* tetragonal ZrNbN(101) slab (P4/nmm, no. 129), 9.1 Å thick layer: HSE12s work function 3.88 eV
* orthorhombic Y₃Ru₂Al₉ (Immm, no. 71), neutral missing aluminum atom (V_Al) (10-fold site), 42-atom cell, chemical potentials of the pure elements: PET-OMat-S (machine-learned potential) formation energy 1.82 eV
* Au4Ag (C2/m): r2SCAN+SOC density of states within about 0.2 eV of the Fermi level 0.263 states/eV per atom
* Na2AuSn3 (P63/mmc): HSE (remark: doubtful: it includes the strain energy of another functional's geometry) formation energy -0.27 eV/atom
* Hf3CuC (Cmcm), (110) surface, 9.5 Å film: HSE work function 3.18 eV
* orthorhombic BaMg₂Ti₂O₇ (Cmm2, no. 35): r²SCAN volume 11.6 Å³/atom
* Ti3WSi8 (C222), neutral Ti vacancy (site 1 of 2), 24-atom cell: LDA density of states within about 0.4 eV of the Fermi level 0.334 states/eV per atom
* rhombohedral CdIn₄As₄Se(112̄0) slab (R3m, no. 160), 4.3 Å thick layer: r²SCAN surface energy 0.44 J/m2
* tetragonal BeCd₃Te₄(100) slab (I4̄2m, no. 121), 12.5 Å thick layer: WC ionization potential 5.36 eV
* InAuZrTe₃, film with its surfaces parallel to the (010) planes, ~8 Å thick, indexed on the ordered crystal's axes, outermost In replaced by Tl: r²SCAN density of states within about 0.2 eV of the Fermi level 0.120 states/eV per atom
* tetragonal MnPt₈ (I4/mmm, no. 139), nickel on the platinum site (Ni_Pt) (next to 1 Mn and 11 Pt), 1 out of 24: GGA-PBEsol density of states within about 0.4 eV of the Fermi level 1.172 states/eV per atom, spin polarisation near the Fermi level 18.95 %, largest spin moment on one atom 3.583 μB
* monoclinic K₄ThO₄ (C2/m, no. 12), neutral missing potassium atom (V_K) (5-fold site), 27-atom supercell: r2SCAN+rVV10 net spin moment of the cell 1 μB, largest spin moment on one atom 0.179 μB